First-principles data

In the lab, GaTeI (phase not stated) shows a density of 4.75 g/cm³. At the r2SCAN+D4 level, GaTeI (P3m1) shows a density ρ of 5.10 g/cm³ and an energy relative to competing phases of 19 meV atom⁻¹.
According to r2SCAN+U, K2CoCr4O14·2H2O (P-1) has a density ρ of 2.78 g/cm³ and an energy relative to competing phases of 2 meV atom⁻¹.